Computed values

SevenNet-l3i5 (machine-learned potential) gives Ti4ZrCu in #123 (remark: doubtful: it relaxed to a cell whose proportions differ from the given one's by over 8%) an isotropic shear modulus μ (Hill approximation) of 16.23 GPa, a modulus of elasticity (Hill average) of 46.39 GPa, an elastic stiffness c11 of 128.4 GPa, an elastic stiffness c12 of 96.96 GPa, an elastic stiffness c13 of 106.1 GPa and an elastic stiffness c33 of 109.1 GPa.
DFT-PBEsol predicts that rock-salt MgS in Fm-3m has an isotropic shear modulus μ (Hill approximation) of 55.18 GPa, a modulus of elasticity (Hill average) of 134.3 GPa, an energy relative to the P42/mnm phase of -98.59 meV atom⁻¹, a Voigt-Reuss-Hill Poisson ratio ν_VRH of 0.217 and a polycrystalline longitudinal sound velocity of 7.523 km/s.
SevenNet-l3i5 (machine-learned potential) gives HfCuAl in #187 an isotropic shear modulus μ (Hill approximation) of 47.75 GPa, a modulus of elasticity (Hill average) of 127.7 GPa, an elastic stiffness c11 of 190.4 GPa, an elastic stiffness c12 of 96.02 GPa, an elastic stiffness c13 of 107.6 GPa and an elastic stiffness c33 of 169.9 GPa.
PET-OMat-S (machine-learned potential) gives HfPbGe2O8 in #10 an isotropic shear modulus μ (Hill approximation) of 91.72 GPa, a modulus of elasticity (Hill average) of 234.3 GPa, a Voigt-Reuss-Hill Poisson ratio ν_VRH of 0.277, a polycrystalline longitudinal sound velocity of 6.180 km/s, a v_t (polycrystal) of 3.430 km/s and an elastic-constant Debye temperature T_D of 501.1 K.
PET-OMat-S (machine-learned potential) predicts that LaCuGa in #44 has an isotropic shear modulus μ (Hill approximation) of 25.92 GPa, a modulus of elasticity (Hill average) of 67.85 GPa, a largest normal-mode wavenumber at the simulation cell's Brillouin-zone center of 173.3 cm⁻¹, a Voigt-Reuss-Hill Poisson ratio ν_VRH of 0.309, a polycrystalline longitudinal sound velocity of 3.671 km/s and a v_t (polycrystal) of 1.930 km/s.
SevenNet-0 (machine-learned potential) predicts that SrAuSi2P3 in #11 has an isotropic shear modulus μ (Hill approximation) of 7.68 GPa, a modulus of elasticity (Hill average) of 21.51 GPa, a largest normal-mode wavenumber at the simulation cell's Brillouin-zone center of 482.4 cm⁻¹, a Voigt-Reuss-Hill Poisson ratio ν_VRH of 0.401, a polycrystalline longitudinal sound velocity of 3.222 km/s and a v_t (polycrystal) of 1.311 km/s.
PET-MAD-S 1.6 (machine-learned potential) gives CdIn2PbO6 in #148 an isotropic shear modulus μ (Hill approximation) of 51.55 GPa, a modulus of elasticity (Hill average) of 136.2 GPa, an elastic stiffness c11 of 229.8 GPa, an elastic stiffness c12 of 111.3 GPa, an elastic stiffness c13 of 73.35 GPa and an elastic stiffness c33 of 183.8 GPa.
MACE-MPA-0 (machine-learned potential) predicts that ordered NbAs0.125P0.875 in #35 has an isotropic shear modulus μ (Hill approximation) of 106.3 GPa, a modulus of elasticity (Hill average) of 271.6 GPa, a Voigt-Reuss-Hill Poisson ratio ν_VRH of 0.277, a polycrystalline longitudinal sound velocity of 7.116 km/s, a v_t (polycrystal) of 3.952 km/s and an elastic-constant Debye temperature T_D of 522.5 K.
SevenNet-l3i5 (machine-learned potential) gives CaSnTe2 in #123 an isotropic shear modulus μ (Hill approximation) of 17.83 GPa, a modulus of elasticity (Hill average) of 45.34 GPa, an elastic stiffness c11 of 56.77 GPa, an elastic stiffness c12 of 32.16 GPa, an elastic stiffness c13 of 9.78 GPa and an elastic stiffness c33 of 80.27 GPa.
PET-OMAD-S (machine-learned potential) gives CaZn2Al2Se6 in #1 an isotropic shear modulus μ (Hill approximation) of 15.34 GPa, a modulus of elasticity (Hill average) of 40.02 GPa, a Voigt-Reuss-Hill Poisson ratio ν_VRH of 0.304, a polycrystalline longitudinal sound velocity of 3.643 km/s, a v_t (polycrystal) of 1.932 km/s and an elastic-constant Debye temperature T_D of 217.9 K.
EAM (force field) predicts that Ti3Ta6Mo2W in Immm has an isotropic shear modulus μ (Hill approximation) of 72.47 GPa, a modulus of elasticity (Hill average) of 191.8 GPa, a largest normal-mode wavenumber at the simulation cell's Brillouin-zone center of 257.9 cm⁻¹, an enthalpy of mixing ΔH_mix from the Immm end members TiTa2Mo and TiTa2W of -0.558 meV atom⁻¹, a Voigt-Reuss-Hill Poisson ratio ν_VRH of 0.324 and a polycrystalline longitudinal sound velocity of 4.639 km/s.
PET-OMat-S (machine-learned potential) predicts that Ru4NiPd3Si4 in I-42m (remark: doubtful: the cell is unstable against strain in DFT) has an isotropic shear modulus μ (Hill approximation) of 36.80 GPa, a modulus of elasticity (Hill average) of 103.5 GPa, an elastic stiffness c11 of 260.4 GPa, an elastic stiffness c12 of 121.7 GPa, an elastic stiffness c13 of 145.7 GPa and an elastic stiffness c33 of 335.0 GPa.